Simulation summary

Task: estimate the PBEsol result for the (112̄0) face of trigonal indium gallium aluminum arsenide InGaAlAs₃ (P3m1, #156) (6.2 Å film).
Answer: conduction band minimum below the vacuum level 4.83 eV

Q: What does revPBE+D3(BJ) give for the (112̄0) face of rhombohedral indium gallium aluminum phosphide In₂Ga₂AlP₅ (R3m, #160) (7.9 Å film)?
A: The conduction band minimum below the vacuum level is 3.95 eV.

Task: estimate the PBEsol+D3(BJ) result for the (112̄0) face of rhombohedral Ca₂SeTe (R3̄m, #166) (8.7 Å film).
Answer: conduction band minimum below the vacuum level 2.72 eV

Q: What does PBEsol give for the (001) surface of Pb2P2S7 (C2) (21.8 Å film)?
A: The conduction band minimum below the vacuum level is 3.85 eV.

Task: estimate the HSE06@PBE result for the (112̄0) face of rhombohedral gallium aluminum nitride GaAlN₂ (R3̄m, #166) (8.9 Å film).
Answer: conduction band minimum below the vacuum level 4.13 eV

Q: What does r2SCAN give for the (101̄0) face of cadmoselite (CdSe) (15.2 Å film)?
A: The conduction band minimum below the vacuum level is 4.58 eV.
Experimentally, CdSe (P63mc) has an electron affinity of 4.95 eV (approximate value).

Q: What does HSE06 give for the (110) face of zinc-blende AlP (5.8 Å film)?
A: The conduction band minimum below the vacuum level is 5.03 eV.

Q: What does HSE06 give for the (110) face of tetragonal SiS₂ (I4̄2d, #122) (7.6 Å film)?
A: The conduction band minimum below the vacuum level is 4.12 eV.